When SiHI₂ adsorbed on Ni/Si-terminated NiSi(111) precovered with 1.9 Me-amd per nm² (1.54 nm² cell, Me-amd: N,N'-dimethylacetamidinate) is calculated with rev-vdW-DF2 (remark: the layer rearranges into a higher form than its reference, and a lower one may exist; the search may have missed a lower arrangement of the layer), the shortest Si–Ni bond length between adsorbate and surface is 2.35 Å, the shortest bond between an Si atom of the adsorbate and an Si atom of the surface is 2.45 Å, the longest I-Si bond length in the adsorbate is 2.66 Å and the internal Si-H bond length of the adsorbate is 1.50 Å.

When SiH4 adsorbed on Ni-terminated δ-Ni2Si(100) (axes b < a < c) precovered with 2.9 CH2CHCH2 per nm² (1.05 nm² cell) is calculated with rev-vdW-DF2 (remark: the layer rearranges into a higher form than its reference, and a lower one may exist), the shortest Si–Ni bond length between adsorbate and surface is 2.27 Å, the shortest H–Ni bond length between adsorbate and surface is 1.56 Å and the longest Si-H bond length in the adsorbate is 1.79 Å.